{"formula": "Nb1 Rh1", "sg": "P4/mmm", "case": "(110) facet, 4.0 Å thick", "xc": "GGA-PBEsol", "γ_surf [J/m²]": 2.68}
{"formula": "Pb5 Se1 Te4", "sg": "R-3m", "case": "(11-20) facet, 4.5 Å thick", "xc": "r²SCAN+rVV10", "remark": "doubtful: it includes the strain energy of another functional's geometry", "γ_surf [J/m²]": 0.35}